gaseous c-C5HF7⁻, doublet, anion of: 1,3,3,4,4,5,5-heptafluorocyclopentene | ωB97X-D3(BJ) | lowest Hirshfeld spin population on one C atom that bears no H 0.01 | highest Hirshfeld spin population on one C atom that bears no H 0.43 | lowest Hirshfeld spin population on one F atom 0.00 | highest Hirshfeld spin population on one F atom 0.07
bare Cu(111), reaction [C2F3O2]* + HfCp(NMe2)3 → NMe2* + [C2F3O2]Hf(C5H5)(NMe2)2* (HfCp(NMe2)3 = (cyclopentadienyl)tris(dimethylamido)hafnium) at a full inhibitor layer of CF3COOH (bound by CF3COOH → C2O2F3* + ½ H2; 6.1 per nm²), 1.48 nm² cell, gas at 10 Pa | transition-state theory on r2SCAN+rVV10 (remark: not checked against measurements; a surface atom is drawn up, over an unknown barrier; an unconfirmed saddle; its electronic state is in doubt; the adsorbed precursor is ionized, so this holds only at about one per cell; the product can fall back, so it assumes a further step that takes 1 s; with estimated vibrations) | log10 of the net rate per site in s⁻¹, ignoring competing reactions (150 °C) -24.1 | log10 of the net rate per site in s⁻¹, ignoring competing reactions (250 °C) -22.5 | log10 of the net rate per site in s⁻¹, ignoring competing reactions (350 °C) -21.3
Mg_Ru defect 4.6 Å below the Ru(101̄0) surface | rev-vdW-DF2 (remark: this method missed its lab check on pure metals) | substitution energy (Mg taken from solid Mg, Ru returned to solid Ru) 0.65 eV
SF₄-adsorbed hydroxylated anatase TiO₂ (001) surface, 4.7 terminal OH groups/nm², molecular adsorbate, areal density 0.78 nm⁻² | rev-vdW-DF2//r2SCAN+rVV10 (remark: not checked against measurements; the real surface's reconstruction is left out; at best metastable, as a reacted form is lower in r2SCAN+rVV10) | adsorption energy (negative if bound) -0.53 eV
a-HfO₂ with an OH site density of 6.7 sites/nm², reaction O-H* + HfCp2Cl2 → O-Hf(C5H5)Cl2* + CpH (HfCp2Cl2 = dichlorobis(cyclopentadienyl)hafnium) at a full inhibitor layer of bis(dimethylamino)dimethylsilane (bound by SiMe2(NMe2)2 + H* → SiC4H12N* + C2H7N; 1.7 per nm²), 1.19 nm² slab cell, gas phase at 10 Pa | transition-state theory on rev-vdW-DF2//r2SCAN+rVV10 (remark: not checked against measurements; from a constrained structure, not a true saddle; one patch of a glass that a learned potential made; with estimated vibrations) | log10 of the rate constant of the reaction from the adsorbed state in s⁻¹ (250 °C) -13.3
elementary step CH₂CCCHCHCH* → CH₂CCCHCHC* + H* at the Al/Ir-terminated (110) surface of IrAl | harmonic transition-state theory on optB88-vdW//rev-vdW-DF2 (remark: the same calculation in rev-vdW-DF2 missed its lab check on barriers) | log10 of the forward rate constant in s⁻¹ (200 °C) 5.2 | log10 of the forward rate constant in s⁻¹ (300 °C) 6.6 | log10 of the forward rate constant in s⁻¹ (400 °C) 7.7 | log10 of the backward rate constant in s⁻¹ (300 °C, per site at unit coverages) 5.2
gas-phase dissociative ionization e⁻ + SiCpMe2 → SiCpMe⁺ + CH3 + 2 e⁻ | B2GP-PLYP-D3(BJ)//ωB97X-D3(BJ) (remark: not checked against measurements) | thermochemical threshold energy at 0 K 9.24 eV
dissociative electron attachment to gas-phase MoFCl₂ yielding Cl⁻ and MoFCl | PBE0-D3(BJ)//ωB97X-D3(BJ) (remark: not checked against measurements) | thermochemical threshold energy at 0 K 0.53 eV
m-zirconium dioxide, C-for-O substitution, charge +2, spin 1, on the O site with 3 Zr at a mean 2.09 Å, about C1 symmetry, nucleus: Zr with 6 O at 2.09 to 2.26 Å and 1 C at 2.37 Å, 2.37 Å from the atom with the most spin | r2SCAN on HSE06 geometries (remark: this charge is never the stable one; the ground state is unsure; the isotropic part lacks core polarization; in a test radical the isotropic part was over 25% off the all-electron value) | axial ⁹¹Zr hyperfine coupling b (A∥ = a + 2b) -6.18 MHz
freestanding 1T-HfSe₂ monolayer with one H adatom | HSE (remark: depends on the cell's size; not checked against measurements) | binding energy of the free neutral atom to the sheet (positive if bound) 1.00 eV
bare (110) face of tungsten, reaction PhCOOH → C7H5O2* + H* (by C-H scission; PhCOOH = benzoic acid), 1.13 nm² slab cell, gas phase at 10 Pa | transition-state theory on r2SCAN+rVV10 (remark: this method missed its lab check on sticking probabilities; with estimated vibrations) | log10 of the prefactor of the reaction from the adsorbed state in s⁻¹ (250 °C) 13.1 | log10 of the rate constant of the reaction from the adsorbed state in s⁻¹ (250 °C) 4.6
Y-doped polar orthorhombic ZrO₂ (Pca2₁) with Y on 6.25% of cation sites and charge-compensating vacancies on 1.56% of O sites, (001) epitaxial film, +3% biaxial strain, alloy modeled by one Zr₃₀Y₂O₆₃ SQS | GGA-PBEsol (remark: not checked against measurements) | mean static permittivity (at fixed strain) 31.0 | static permittivity normal to the film (at fixed strain) 32.6 | mean optical permittivity 5.40 | static permittivity along the long axis a (at fixed strain) 23.9 | static permittivity along b (at fixed strain) 36.4 | static permittivity along the polar axis c (at fixed strain) 32.6
solid Ga(C9H11F6N2O)(Me)2 (C9H11F6N2O has SMILES CN(C)CCN=C(C=C([O-])C(F)(F)F)C(F)(F)F), hypothetical molecular crystal isostructural with the In analogue, space group P21/c, 4 f.u. per primitive cell, ordered approximation to a disordered crystal | PBE0-D4//rev-vdW-DF2 (remark: the same calculation in rev-vdW-DF2 missed its lab check on differences between like compounds; melting and decomposition are ignored; this method overstates metal-organics' vapor pressures, on average over tenfold) | log10 of the vapor pressure in Pa (25 °C) 1.9 | log10 of the vapor pressure in Pa (75 °C) 4.0 | log10 of the vapor pressure in Pa (125 °C) 5.6 | sublimation temperature at a vapor pressure of 1 Torr 303 K
oxygen vacancy with 2 incorporated fluorine atoms near the interface of amorphous Al₂O₃ on amorphous In₃GaZn₂O₈, depth in a-Al₂O₃ = 0.4 Å, relative to interface 2 | r²SCAN (remark: one site in one model; shallow levels aren't counted; includes a wider rearrangement of the stack) | stable charge across the gap of amorphous In3GaZn2O8 0.00 e
isolated system of one neutral silicon atom and one neutral phosphorus atom, collision treated classically, repulsive wall only, lowest state found, as a function of relative translational energy | scalar-relativistic Hartree-Fock (remark: not checked against measurements) | momentum-transfer cross section (at 100 eV) 2.94 Å² | momentum-transfer cross section (at 300 eV) 1.54 Å² | momentum-transfer cross section (at 1000 eV) 0.706 Å² | momentum-transfer cross section (at 3000 eV) 0.283 Å²
gas-phase ion-pair formation e⁻ + BMe(NEtMe) → B(NEtMe)⁺ + CH3⁻ + e⁻ | ωB97M-V//ωB97X-D3(BJ) (remark: not checked against measurements) | thermochemical threshold energy at 0 K 10.88 eV
gas-phase dissociative ionization e⁻ + GeHMe2Cl → GeHMe2 + Cl⁺ + 2 e⁻ | B2GP-PLYP-D3(BJ)//ωB97X-D3(BJ) (remark: not checked against measurements) | thermochemical threshold energy at 0 K 17.25 eV
scission of surface-bound NH₂NH into surface-bound NH₂ and NH on Mo(321) | rev-vdW-DF2 (remark: not checked against measurements) | reaction energy (each species adsorbed separately) -2.74 eV
In₂O₃ in the amorphous state, O atom (bonded to 4 In; 3.07 Å from the defect) at interstitial H (charge -1; as H on metal; nearest metals In at 1.8 Å, In at 2.0 Å, In at 2.8 Å, In at 3.2 Å and In at 3.3 Å) | HSE06 on r2SCAN geometries (remark: such values missed their lab check; a learned potential made the glass; usually not the lowest form at this charge) | quadrupole coupling C_Q of ¹⁷O 3.26 MHz
B-for-Si substitution with extra H near the interface of a-SiO₂ capping a-InGaZnO₄ (model 2), depth in a-SiO₂ = 3.0 Å, relative to interface 1 | HSE (remark: one site in one model; includes a wider rearrangement of the stack; not checked against measurements) | passivation reaction energy (negative if exothermic) exchanging atoms with H2 molecules (Fermi level at mid-gap of amorphous InGaZnO4) -2.76 eV
amorphous HfO₂ film on amorphous Al₂O₃, O atom (bonded to 3 Al at 1.80 to 1.86 Å; 4.1 Å from the defect's centre; 2.8 Å into the amorphous Al2O3 from the interface) at interstitial H (charge -1; 0.1 Å into the amorphous HfO2 from the interface) in a stack | HSE06 ΔSCF (remark: atoms' shifts narrowly missed their lab check; one small model of the interface; includes a wider rearrangement of the stack; the band offset between the layers probably has the wrong sign) | core-level O 1s binding-energy shift (relative to the mean line inside the amorphous HfO2 without the defect) 0.46 eV
electron-induced fragmentation of a free Cu(OAc) molecule into a singly charged copper cation, neutral OAc and 2 outgoing electrons | B2GP-PLYP-D3(BJ)//ωB97X-D3(BJ) (remark: not checked against measurements) | thermochemical threshold energy at 0 K 11.24 eV
one Li atom on free-standing monolayer 1H-WS2 with two neighbouring empty S columns, where it lands | r2SCAN+rVV10 | Bader charge of Li 0.91 e | Hirshfeld moment of Li 0.01 μB | net spin moment 1 μB | shortest Li-S distance 2.45 Å | shortest Li-W distance 2.76 Å
alpha-AlF₃ (011̄2), 5-fold coordinated site, reaction Al(acac)2* + F* + Sn(acac)2(g) → Al(acac)3* + SnF(acac)(g) at a top Al atom (originally bonded to 5 F), 1.92 nm² surface cell | rev-vdW-DF2//r2SCAN+rVV10 (remark: not checked against measurements; a state may be metastable) | reaction energy of the ligand's uptake 1.09 eV